{"compound": "cubic SrLa", "space_group": "Pm3̄m, cubic", "method": "PET-MAD-S 1.6 (machine-learned potential)", "energy relative to the Cmmm structure [meV/atom]": 19.67}
{"compound": "TiMo", "space_group": "Pm-3m", "method": "rSCAN", "remark": "doubtful: it includes the strain energy of another functional's geometry", "energy relative to the Cmmm structure [meV/atom]": 65.43}
{"compound": "tetragonal Ta₂O₅", "space_group": "I4/mmm, tetragonal", "method": "DFT (PBE)", "remark": "doubtful: it includes the strain energy of another functional's geometry", "energy relative to the Cmmm structure [meV/atom]": 112.8}